barium magnesium niobate (10-12)/cadmium germanium arsenide (101) was studied in r²SCAN+rVV10, where its ideal work of separation equals 0.675 J m-2, its shortest interfacial contact distance equals 2.29 Å and its interface dipole Δ equals -0.414 eV.